DFT results

Ir (space group Fm-3m), in biaxial tension in (111), equal strains in the plane, free along its normal by r2SCAN -> ρv² of the softest acoustic branch as q → 0 (ε_biaxial = 4%) 138.0 GPa, ρv² of the softest acoustic branch as q → 0 (ε_biaxial = 6%) 108.5 GPa
gas-phase ion-pair formation e⁻ + Ge(allyl)2 → Ge(allyl)⁺ + allyl⁻ + e⁻ by r2SCAN-D4//ωB97X-D3(BJ) (remark: not checked against measurements) -> thermochemical threshold E_th(0 K) 8.21 eV
reconstructed fluorinated wurtzite ZnO(10-10) surface bearing F, after replacement of 0.7 O atoms per nm² with 2 F each, reaction O(surface) + 2 HF(g) → 2 F(surface) + H2O(g), surface area of 1.34 nm² per cell by r2SCAN+rVV10 (remark: not checked against measurements; a rebuilt layer, which a real surface needn't reach) -> ΔE_r averaged over coverage from 0 to this value -1.71 eV
MeC(NMe)2 adsorbed on the Al/Rh-terminated RhAl(110) surface, 1.77 nm² cell, Me-amd: N,N'-dimethylacetamidinate by RPBE//rev-vdW-DF2 (remark: not checked against measurements) -> coverage-dependent average formation energy per adsorbate, θ = 4.0 nm⁻², relative to CH4, NH3 and H2 in the gas phase 6.32 eV
GaEt3 adsorbed on Si0.5Ge0.5(100)-(2×1), with one H on each dimer atom, coverage 0.82 per nm², intact by ωB97M-V//r2SCAN+rVV10 (remark: not checked against measurements; one random arrangement of the alloy) -> ΔE_ads (negative means binding) -0.75 eV
surface reaction Ru(C2H5)* + O* ⟶ Ru(C2H4)* + OH* on the Ru(10-15) slab by r2SCAN+rVV10//rev-vdW-DF2 (remark: this method puts whole depositions too far uphill) -> surface reaction energy ΔE, each adsorbate in its own cell -0.01 eV
bixbyite Dy2O3, substitutional C impurity at the O site by G0W0@r2SCAN + r2SCAN relaxation energies (remark: the host's gap may be too narrow; not converged with the cell's size; not checked against measurements; 4f levels left out) -> (2-/-) thermodynamic transition level above the valence band edge 4.34 eV
NiAl bicrystal (CsCl structure type) with Al atoms replaced by Cl at its Σ9 (221)[1-10] symmetric tilt boundary, with 4.06 solute atoms per square nanometre by PBEsol + Landauer transport (remark: the same calculation in r2SCAN missed its lab check on pure metals' clean boundaries; a lower structure may exist; may not be converged) -> solute contribution to the specific grain boundary resistance 0.38 fΩ m², RA product 1.44 fΩ m², average probability of electron reflection 60.5 %, G/A (Landauer) 0.4202 ×10¹⁵ S/m²
aqueous Si–N bond cleavage in Si(NH2)2(OH)-N(SiH3)2 (Si3N4 cluster model) by H2O with the assistance of H3PO4, 3 additional explicit water molecules, 1 M etchant, associative mechanism by LC-ωPBE-D3(BJ)/SMD//B3LYP-D4 (remark: this method missed its lab check; the change with temperature is unreliable; probably overstates the barrier, as another protonated group would leave first; ωB97M-V's Si-N barriers are far below those from measured etch rates) -> log10 of the Eyring rate constant per bond (s⁻¹) at 80 °C and 1 M etchant 3.3, log10 of the Eyring rate constant per bond (s⁻¹) at 160 °C and 1 M etchant 5.0
slab model of the monoclinic HfO2 (001) surface (P21/c, free-standing, 6 cation layers), H2O coverage of 1 per 26 Å² on each side by HSE06 on r2SCAN+rVV10 geometries (remark: the same calculation in r2SCAN+rVV10 missed its lab check) -> surface energy per unit area (mean of both faces, relative to the crystal and free H2O at 0 K) 0.5 J m⁻², ΔE_ads per H2O vs. the bare slab (exothermic if negative) -1.898 eV
gas-phase dissociation ScCl2(OiPr)⁺ → ScCl2⁺ + OiPr by ωB97M-V//ωB97X-D3(BJ) (remark: not checked against measurements) -> dissociation energy D_0 2.54 eV
SiCl3CH2CHCH2 on the Si-terminated IrSi(011) surface (axes b < a < c) by detailed balance with unit sticking on optB88-vdW//rev-vdW-DF2 (remark: the same calculation in rev-vdW-DF2 missed its lab check on binding energies) -> common logarithm of the desorption rate coefficient k_des in s⁻¹ at 200 °C 6.0, common logarithm of the desorption rate coefficient k_des in s⁻¹ at 300 °C 8.3, common logarithm of the desorption rate coefficient k_des in s⁻¹ at 400 °C 9.9